{"formula": "HfTi₂Si₂ (101) surface", "sg": "P4/mbm, no. 127", "case": "film thickness 7.5 Å", "xc": "DFT-PBEsol", "near-Fermi-level density of states (DOS, window half-width ≈ 0.2 eV) [states/eV per atom]": 0.933}
{"formula": "Y₂AuAg₃ (110) surface", "sg": "P4mm, no. 99", "case": "film thickness 7.8 Å", "xc": "DFT (r2SCAN)", "near-Fermi-level density of states (DOS, window half-width ≈ 0.2 eV) [states/eV per atom]": 0.688}
{"formula": "ordered Sb₂Se₀.₅Te₂.₅", "sg": "Imm2, no. 44", "xc": "hybrid DFT (HSE06)", "near-Fermi-level density of states (DOS, window half-width ≈ 0.2 eV) [states/eV per atom]": 0.581}
{"formula": "Fe₆Ga (0001) surface", "sg": "R3̄m, no. 166", "case": "film thickness 11.4 Å", "xc": "hybrid DFT (HSE06)", "remark": "doubtful: the cells may be in different spin or electronic states, so their differences needn't come from the stated change", "near-Fermi-level density of states (DOS, window half-width ≈ 0.2 eV) [states/eV per atom]": 0.291, "DOS spin polarization near EF [%]": -20.76, "largest atomic spin magnetic moment [μ_B]": 3.377}
{"formula": "ScMoC₂", "case": "(112̄0) surface slab, around 8 Å in thickness, indices relative to the ordered structure's axes", "xc": "DFT-PBEsol", "near-Fermi-level density of states (DOS, window half-width ≈ 0.2 eV) [states/eV per atom]": 0.583}
{"formula": "WPt₃Cu₂ (110) surface", "sg": "P4/mmm, no. 123", "case": "film thickness 7.8 Å", "xc": "MS-PBEl", "near-Fermi-level density of states (DOS, window half-width ≈ 0.2 eV) [states/eV per atom]": 0.680}
{"formula": "HfRhPdSn (110) surface", "sg": "F4̄3m, no. 216", "case": "film thickness 4.6 Å", "xc": "r2SCAN+SOC", "near-Fermi-level density of states (DOS, window half-width ≈ 0.2 eV) [states/eV per atom]": 0.711}
{"formula": "V₃Mo (010) surface", "sg": "Immm, no. 71", "case": "film thickness 12.8 Å", "xc": "hybrid DFT (HSE06)", "near-Fermi-level density of states (DOS, window half-width ≈ 0.2 eV) [states/eV per atom]": 1.017}